{"compound": "TaKSe2", "space_group": "P6_3/mmc", "method": "DFT-LDA", "ΘD (elastic) [K]": 300.3}
{"compound": "SrAl2SnO6", "space_group": "P4/mmm", "method": "r2SCAN meta-GGA", "ρ_calc [g cm⁻³]": 5.791, "mean NN distance [Å]": 1.987, "a-axis lattice constant [Å]": 3.736, "length of lattice vector c [Å]": 7.320, "mean distance d_avg of the 12 nearest atoms from the Sr site [Å]": 2.721}
{"compound": "Ni8Pd4Co", "space_group": "C2/m", "method": "EAM (force field)", "remark": "without LO-TO splitting", "maximum zone-center phonon frequency (no LO-TO splitting) [1/cm]": 268}
{"compound": "ordered CeSeBr0.5Cl0.5", "space_group": "P-4m2", "system": "uniaxially strained by +2% along [001]", "method": "DFT-LDA", "magnetization M [μB/atom]": 0.3}